compound; system; method; remark; result
amorphous In-Ga-O with In:Ga = 1:5; "Ga atom (neighbours O at 1.82, 1.89 and 1.91 Å; nearest metal Ga at 2.89 Å; 1.87 Å from the defect) with the most spin in its sphere at an O vacancy (charge +1; the missing O was bonded to 4 Ga; nearest metals Ga at 1.9 Å, Ga at 2.1 Å, Ga at 2.4 Å, Ga at 2.4 Å and Ga at 3.2 Å)"; LAK on r2SCAN geometries; "a learned potential made the glass; this form is never the stable one in HSE06"; "integrated s spin density within the atom's PAW sphere 0.131 electrons; p component of the local spin magnetization in the PAW sphere 0.111 electrons; d contribution to the atomic spin moment inside the PAW sphere 0.007 electrons"
amorphous In-Zn-O with In:Zn = 1:3; "In atom (neighbours O at 2.14, 2.17, 2.17, 2.21 and 2.26 Å; nearest metal Zn at 3.14 Å; 2.0 Å from the defect) with the most spin in its sphere at an O vacancy (charge +1; the missing O was bonded to 2 In and 2 Zn; nearest metals In at 2.0 Å, Zn at 2.4 Å, In at 2.5 Å, Zn at 2.7 Å and Zn at 2.8 Å)"; r2SCAN meta-GGA; "a learned potential made the glass; it may ionize in a larger cell; this form is never the stable one in HSE06"; "integrated s spin density within the atom's PAW sphere 0.064 electrons; p component of the local spin magnetization in the PAW sphere 0.047 electrons; d contribution to the atomic spin moment inside the PAW sphere 0.009 electrons"
amorphous-phase InGaZnO4; "O atom (neighbours Ga at 1.89 Å (which has 4 O), Ga at 2.08 Å (5 O), In at 2.27 Å (6 O), In at 2.31 Å (4 O); 2.75 Å from the defect) at an O vacancy holding one H (charge 0; as H on metal; the missing O was bonded to 1 In, 1 Ga and 1 Zn; nearest metals Ga at 1.8 Å, Zn at 2.1 Å, In at 2.5 Å, Zn at 2.7 Å and Zn at 3.2 Å)"; r2SCAN meta-GGA; "a learned potential made the glass; it may ionize in a larger cell; this form is never the stable one in HSE06"; "integrated s spin density within the atom's PAW sphere 0.009 electrons; p component of the local spin magnetization in the PAW sphere 0.045 electrons"
amorphous Ga-Zn-O with Ga:Zn = 5:1; "Zn atom (neighbours O at 1.88, 1.89 and 2.03 Å; nearest metal Ga at 3.02 Å; 3.93 Å from the defect) at an O vacancy (charge +1; the missing O was bonded to 3 Ga; nearest metals Ga at 1.6 Å, Ga at 1.7 Å, Ga at 2.6 Å, Ga at 3.3 Å and Ga at 3.4 Å)"; HSE06 on r2SCAN geometries; "a learned potential made the glass; the structure isn't a minimum in HSE06; this form is never the stable one in HSE06"; "integrated s spin density within the atom's PAW sphere -0.001 electrons; p component of the local spin magnetization in the PAW sphere 0.000 electrons; d contribution to the atomic spin moment inside the PAW sphere 0.002 electrons"
amorphous Ga-Zn-O with Ga:Zn = 1:2; "Zn atom (neighbours O at 1.85, 1.86 and 1.98 Å; nearest metal Zn at 2.89 Å; 4.55 Å from the defect) at an O vacancy (charge +1; the missing O was bonded to 1 Ga and 2 Zn; nearest metals Zn at 1.7 Å, Ga at 1.9 Å, Zn at 2.5 Å, Zn at 3.4 Å and Zn at 3.4 Å)"; LAK on r2SCAN geometries; "a learned potential made the glass; this form is never the stable one in HSE06"; "integrated s spin density within the atom's PAW sphere 0.002 electrons; p component of the local spin magnetization in the PAW sphere 0.002 electrons; d contribution to the atomic spin moment inside the PAW sphere 0.001 electrons"
amorphous In-Zn-O with In:Zn = 1:2; "Zn atom (neighbours O at 1.96, 1.97, 2.10 and 2.11 Å; H at 1.74 Å; nearest metal Zn at 2.93 Å; 1.74 Å from the defect) at interstitial H (charge 0; as H on metal; nearest metals Zn at 1.7 Å, Zn at 1.8 Å, In at 2.3 Å, In at 2.7 Å and Zn at 3.5 Å)"; HSE06 on r2SCAN geometries; "a learned potential made the glass; this form is never the stable one in HSE06"; "integrated s spin density within the atom's PAW sphere 0.002 electrons; p component of the local spin magnetization in the PAW sphere 0.010 electrons; d contribution to the atomic spin moment inside the PAW sphere 0.047 electrons"
amorphous In-Ga-O with In:Ga = 1:1; "In atom (neighbours O at 2.04, 2.05, 2.10 and 2.28 Å; nearest metal Ga at 3.07 Å; 2.33 Å from the defect) at an O vacancy holding one H (charge 0; as H on metal; the missing O was bonded to 3 In and 1 Ga; nearest metals In at 1.6 Å, Ga at 2.2 Å, In at 2.3 Å, In at 3.3 Å and Ga at 3.6 Å)"; HSE06 on r2SCAN geometries; "a learned potential made the glass; this form is never the stable one in HSE06"; "integrated s spin density within the atom's PAW sphere 0.029 electrons; p component of the local spin magnetization in the PAW sphere 0.035 electrons; d contribution to the atomic spin moment inside the PAW sphere 0.014 electrons"
amorphous mixed oxide of indium, gallium and zinc in the atomic proportions 1:2:1; "O atom (neighbours Ga at 1.90 Å (which has 4 O), Zn at 1.96 Å (4 O), Zn at 2.00 Å (4 O); 2.09 Å from the defect) at an O vacancy (charge +1; the missing O was bonded to 1 In and 2 Ga; nearest metals Ga at 1.7 Å, In at 1.8 Å, Ga at 2.8 Å, Zn at 3.3 Å and Ga at 3.4 Å)"; r2SCAN meta-GGA; "a learned potential made the glass; this form is never the stable one in HSE06"; "integrated s spin density within the atom's PAW sphere 0.007 electrons; p component of the local spin magnetization in the PAW sphere 0.046 electrons"
amorphous mixed oxide of indium, gallium and zinc in the atomic proportions 1:1:2; "H atom (neighbours Zn at 1.69 Å (which has 3 O), Zn at 1.74 Å (4 O), In at 2.42 Å (4 O); nearest O at 2.71 and 2.74 Å) at an O vacancy holding one H (charge 0; as H on metal; the missing O was bonded to 1 In and 3 Zn; nearest metals Zn at 1.7 Å, In at 1.9 Å, Zn at 2.1 Å, Zn at 2.6 Å and Zn at 3.5 Å)"; LAK on r2SCAN geometries; "a learned potential made the glass; it may ionize in a larger cell; this form is never the stable one in HSE06"; integrated s spin density within the atom's PAW sphere 0.027 electrons
amorphous Ga-Zn oxide (Ga:Zn = 1:5); "Ga atom (neighbours O at 1.82, 1.83, 1.88 and 1.91 Å; nearest metal Zn at 2.75 Å; 4.31 Å from the defect) at an O vacancy holding one H (charge 0; as H on metal; the missing O was bonded to 2 Ga and 1 Zn; nearest metals Ga at 1.9 Å, Ga at 2.0 Å, Ga at 2.5 Å, Zn at 2.5 Å and Zn at 3.1 Å)"; LAK on r2SCAN geometries; "a learned potential made the glass; this form is never the stable one in HSE06"; "integrated s spin density within the atom's PAW sphere -0.002 electrons; p component of the local spin magnetization in the PAW sphere -0.003 electrons; d contribution to the atomic spin moment inside the PAW sphere 0.000 electrons"
amorphous In-Zn-O with In:Zn = 2:1; "In atom (neighbours O at 2.08, 2.08, 2.10 and 2.24 Å; nearest metal Zn at 3.18 Å; 1.9 Å from the defect) with the most spin in its sphere at an O vacancy (charge +1; the missing O was bonded to 3 In; nearest metals In at 1.9 Å, In at 2.1 Å, In at 2.2 Å, Zn at 3.5 Å and Zn at 3.6 Å)"; r2SCAN meta-GGA; "a learned potential made the glass; the structure isn't a minimum in HSE06; it may ionize in a larger cell; this form is never the stable one in HSE06"; "integrated s spin density within the atom's PAW sphere 0.064 electrons; p component of the local spin magnetization in the PAW sphere 0.049 electrons; d contribution to the atomic spin moment inside the PAW sphere 0.007 electrons"
amorphous mixed oxide of indium, gallium and zinc in the atomic proportions 3:1:1; "In atom (neighbours O at 2.11, 2.13, 2.15 and 2.21 Å; nearest metal Zn at 2.98 Å; 2.12 Å from the defect) at an O vacancy (charge +1; the missing O was bonded to 3 In; nearest metals In at 1.9 Å, In at 2.1 Å, In at 2.7 Å, Zn at 3.2 Å and In at 3.6 Å)"; r2SCAN meta-GGA; "a learned potential made the glass; this form is never the stable one in HSE06"; "integrated s spin density within the atom's PAW sphere 0.051 electrons; p component of the local spin magnetization in the PAW sphere 0.067 electrons; d contribution to the atomic spin moment inside the PAW sphere 0.009 electrons"
amorphous mixed oxide of indium, gallium and zinc in the atomic proportions 4:2:3; "Ga atom (neighbours O at 1.81, 1.86 and 1.92 Å; nearest metal In at 2.92 Å; 1.68 Å from the defect) with the most spin in its sphere at an O vacancy (charge +1; the missing O was bonded to 1 In, 1 Ga and 1 Zn; nearest metals Ga at 1.7 Å, Zn at 1.9 Å, In at 2.1 Å, In at 3.2 Å and Ga at 3.3 Å)"; LAK on r2SCAN geometries; "a learned potential made the glass; this form is never the stable one in HSE06"; "integrated s spin density within the atom's PAW sphere 0.119 electrons; p component of the local spin magnetization in the PAW sphere 0.114 electrons; d contribution to the atomic spin moment inside the PAW sphere 0.001 electrons"
amorphous mixed oxide of indium, gallium and zinc in the atomic proportions 2:1:2; "Ga atom (neighbours O at 1.91, 1.93, 2.03 and 2.04 Å; H at 1.75 Å; nearest metal In at 2.95 Å; 1.58 Å from the defect) at an O vacancy holding one H (charge 0; as H on metal; the missing O was bonded to 2 In and 1 Ga; nearest metals Ga at 1.6 Å, In at 1.8 Å, In at 3.2 Å, Ga at 3.2 Å and Zn at 3.5 Å)"; HSE06 on r2SCAN geometries; "a learned potential made the glass; this form is never the stable one in HSE06"; "integrated s spin density within the atom's PAW sphere -0.002 electrons; p component of the local spin magnetization in the PAW sphere 0.010 electrons; d contribution to the atomic spin moment inside the PAW sphere 0.013 electrons"
amorphous In-Ga oxide (In:Ga = 1:2); "Ga atom (neighbours O at 1.81, 1.81 and 1.83 Å; nearest metal Ga at 2.76 Å; 2.3 Å from the defect) at an O vacancy (charge +1; the missing O was bonded to 4 Ga; nearest metals Ga at 1.9 Å, Ga at 2.3 Å, Ga at 2.3 Å, Ga at 2.4 Å and Ga at 3.2 Å)"; HSE06 on r2SCAN geometries; "a learned potential made the glass; this form is never the stable one in HSE06"; "integrated s spin density within the atom's PAW sphere 0.008 electrons; p component of the local spin magnetization in the PAW sphere 0.040 electrons; d contribution to the atomic spin moment inside the PAW sphere 0.023 electrons"
amorphous Ga-Zn-O with Ga:Zn = 2:1; "H atom (neighbours Zn at 1.75 Å (which has 3 O), Ga at 1.88 Å (4 O); nearest O at 2.55 and 2.59 Å; H at 1.77 Å) with the most spin in its sphere at an O vacancy holding two H (charge +1; as two H on metals; the missing O was bonded to 2 Ga and 1 Zn; nearest metals Zn at 1.8 Å, Ga at 1.9 Å, Ga at 2.2 Å, Ga at 3.0 Å and Ga at 3.3 Å)"; LAK on r2SCAN geometries; "a learned potential made the glass; the structure isn't a minimum in HSE06; this form is never the stable one in HSE06"; integrated s spin density within the atom's PAW sphere 0.178 electrons
amorphous mixed oxide of indium, gallium and zinc in the atomic proportions 1:3:6; "Zn atom (neighbours O at 1.96, 2.01, 2.16 and 2.20 Å; H at 1.73 Å; nearest metal Ga at 3.09 Å; 1.73 Å from the defect) at an O vacancy holding one H (charge 0; as H on metal; the missing O was bonded to 1 Ga and 2 Zn; nearest metals Ga at 1.7 Å, Zn at 1.8 Å, Zn at 2.2 Å, Zn at 2.6 Å and Ga at 3.2 Å)"; r2SCAN meta-GGA; "a learned potential made the glass; this form is never the stable one in HSE06"; "integrated s spin density within the atom's PAW sphere 0.009 electrons; p component of the local spin magnetization in the PAW sphere 0.018 electrons; d contribution to the atomic spin moment inside the PAW sphere 0.012 electrons"
amorphous Ga2O3; "O atom (neighbours Ga at 1.85 Å (which has 3 O), Ga at 1.87 Å (5 O), Ga at 1.95 Å (5 O); 3.43 Å from the defect) at an O vacancy holding one H (charge 0; as H on metal; the missing O was bonded to 3 Ga; nearest metals Ga at 1.8 Å, Ga at 2.2 Å, Ga at 2.2 Å, Ga at 3.0 Å and Ga at 3.2 Å)"; r2SCAN meta-GGA; "a learned potential made the glass; this form is never the stable one in HSE06"; "integrated s spin density within the atom's PAW sphere 0.005 electrons; p component of the local spin magnetization in the PAW sphere 0.035 electrons"
amorphous mixed oxide of indium, gallium and zinc in the atomic proportions 1:1:4; "In atom (neighbours O at 2.02, 2.05 and 2.07 Å; nearest metal Zn at 3.10 Å; 1.91 Å from the defect) with the most spin in its sphere at an O vacancy (charge +1; the missing O was bonded to 1 In and 2 Zn; nearest metals Zn at 1.8 Å, In at 1.9 Å, Zn at 1.9 Å, Zn at 2.9 Å and In at 3.0 Å)"; r2SCAN meta-GGA; "a learned potential made the glass; this form is never the stable one in HSE06"; "integrated s spin density within the atom's PAW sphere 0.039 electrons; p component of the local spin magnetization in the PAW sphere 0.058 electrons; d contribution to the atomic spin moment inside the PAW sphere 0.010 electrons"
amorphous mixed oxide of indium, gallium and zinc in the atomic proportions 5:1:6; "In atom (neighbours O at 2.04, 2.05, 2.16, 2.33, 2.40 and 2.56 Å; nearest metal Ga at 2.96 Å; 2.49 Å from the defect) at interstitial H (charge 0; as H on metal; nearest metals Zn at 1.7 Å, In at 2.3 Å, In at 2.5 Å, In at 3.1 Å and Zn at 3.2 Å)"; LAK on r2SCAN geometries; "a learned potential made the glass; the structure isn't a minimum in HSE06; this form is never the stable one in HSE06"; "integrated s spin density within the atom's PAW sphere -0.003 electrons; p component of the local spin magnetization in the PAW sphere -0.003 electrons; d contribution to the atomic spin moment inside the PAW sphere 0.000 electrons"
amorphous mixed oxide of indium, gallium and zinc in the atomic proportions 3:2:1; "O atom (neighbours Ga at 1.96 Å (which has 5 O), Ga at 1.97 Å (5 O), In at 2.21 Å (4 O), In at 2.28 Å (6 O); 3.82 Å from the defect) at an O vacancy holding one H (charge 0; as H on metal; the missing O was bonded to 1 In, 1 Ga and 1 Zn; nearest metals Ga at 1.9 Å, In at 2.0 Å, Zn at 2.3 Å, In at 2.8 Å and Ga at 3.0 Å)"; HSE06 on r2SCAN geometries; "a learned potential made the glass; it may ionize in a larger cell; this form is never the stable one in HSE06"; "integrated s spin density within the atom's PAW sphere 0.008 electrons; p component of the local spin magnetization in the PAW sphere 0.050 electrons"
amorphous mixed oxide of indium, gallium and zinc in the atomic proportions 2:1:1; "In atom (neighbours O at 2.08, 2.08, 2.18, 2.18 and 2.55 Å; nearest metal Zn at 3.18 Å; 4.01 Å from the defect) at an O vacancy (charge +1; the missing O was bonded to 3 In and 1 Ga; nearest metals In at 1.9 Å, In at 2.0 Å, Ga at 2.4 Å, In at 2.8 Å and Zn at 3.3 Å)"; r2SCAN meta-GGA; "a learned potential made the glass; it may ionize in a larger cell; this form is never the stable one in HSE06"; "integrated s spin density within the atom's PAW sphere 0.003 electrons; p component of the local spin magnetization in the PAW sphere 0.001 electrons; d contribution to the atomic spin moment inside the PAW sphere 0.000 electrons"
amorphous mixed oxide of indium, gallium and zinc in the atomic proportions 1:4:1; "O atom (neighbours Ga at 1.81 Å (which has 4 O), Ga at 1.84 Å (4 O), Ga at 2.27 Å (4 O); 2.72 Å from the defect) at an O vacancy holding one H (charge 0; as H on metal; the missing O was bonded to 2 Ga and 1 Zn; nearest metals Ga at 1.8 Å, Ga at 2.0 Å, Zn at 2.1 Å, Ga at 2.9 Å and Ga at 3.6 Å)"; LAK on r2SCAN geometries; "a learned potential made the glass; it may ionize in a larger cell; this form is never the stable one in HSE06"; "integrated s spin density within the atom's PAW sphere 0.014 electrons; p component of the local spin magnetization in the PAW sphere 0.036 electrons"
amorphous Ga-Zn-O with Ga:Zn = 1:1; "Ga atom (neighbours O at 1.79, 1.83 and 1.86 Å; nearest metal Zn at 2.78 Å; 1.91 Å from the defect) with the most spin in its sphere at an O vacancy (charge +1; the missing O was bonded to 1 Ga and 2 Zn; nearest metals Zn at 1.7 Å, Ga at 1.9 Å, Zn at 2.1 Å, Ga at 3.1 Å and Ga at 3.4 Å)"; LAK on r2SCAN geometries; "a learned potential made the glass; this form is never the stable one in HSE06"; "integrated s spin density within the atom's PAW sphere 0.058 electrons; p component of the local spin magnetization in the PAW sphere 0.092 electrons; d contribution to the atomic spin moment inside the PAW sphere 0.012 electrons"